Q: What does r2SCAN meta-GGA give for orthorhombic Ba$_3$AlAs$_3$ in Cmce, #64?
A: The bulk modulus B is 40 GPa.

Q: What does HSE06 hybrid DFT give for farringtonite Mg3(PO4)2 in P21/c?
A: The calculated bandgap energy is 7.2 eV.

Task: estimate the r2SCAN meta-GGA result for the (010) face of MnP-type platinum monogermanide (remark: on (010), next to Pt).
Answer: activation barrier E$_a$ for dissociative adsorption of CH$_4$(g) calculated with the r2SCAN functional 1.453 eV, r2SCAN activation energy for dissociation of adsorbed CH$_4$ 1.51 eV, CH$_4$ dissociation TS energy (r2SCAN) 1.45 eV and r2SCAN energy of CH$_4$ fragments coadsorbed on neighboring sites 1.12 eV

Task: estimate the r2SCAN meta-GGA result for the (10$\bar{1}$4) face of rhombohedral Sc$_8$Ti$_9$WB$_{36}$ in R$\bar{3}$m, #166.
Answer: specific surface energy 3.4 J m-2

Task: estimate the r2SCAN+rVV10 result for KAsBr4 in C2/c.
Answer: atomic volume 32 Å³/atom

Q: What does r2SCAN+rVV10 give for La2NiGa10 in I4/mmm?
A: The ρ is 7.07 g/cm³, the E$_{hull}$ (compound itself excluded from the hull) is -10 meV per atom, the E$_{coh}$ is 3.92 eV/atom and the density of states at the Fermi level is 0.22 per eV per atom.

Task: estimate the r2SCAN+rVV10 result for Ba2Zn5Ge3 in P4mm.
Answer: calculated bandgap energy 0.0 eV

Q: What does r2SCAN meta-GGA give for triclinic La$_8$Sc$_7$SbO$_{24}$ in P$\bar{1}$, #2?
A: The high-frequency dielectric constant ε$_∞$ (r2SCAN) is 4.85.

Q: What does r2SCAN meta-GGA give for the (10$\bar{1}$2) face of trigonal CuNb$_2$CS$_2$ in P3m1, #156?
A: The specific surface energy is 0.9 J m-2.

Q: What does r2SCAN meta-GGA give for tetragonal YCu$_2$Ga$_2$ in P4/nmm, #129?
A: The lowest energy change on exchanging the positions of two dissimilar atoms is 0.43 eV.

Q: What does PBEsol against the same mixture relaxed again give for monoclinic Li$_3$BaAg in P2$_1$/m, #11 (compare: mixture)?
A: The formation energy with respect to competing phases (PBEsol) is 26 meV per atom.

Q: What does r2SCAN meta-GGA give for orthorhombic Ba$_2$ZnAs$_2$ in Ibam, #72 (remark: another defect is cheaper)?
A: The lowest energy change on exchanging the positions of two dissimilar atoms is 3.33 eV.